Simulation summary

Crystal, Symmetry, System, Functional, Remark, E_vac − EF [eV]
Al4Te2SeS, -, "P-on-S substitution (P_S) in a sheet, 1 in 4", PBE+rVV10L, doubtful, 4.90
AuIn4, #12, "(100) face, 9.2 Å film", GGA-PBEsol, -, 4.08
TiW, #65, "(100) face, 4.7 Å film", r²SCAN+SOC, -, 3.61
ScTaC2, R-3m, "(11-20) surface, 4.8 Å film", GGA-PBEsol, -, 3.60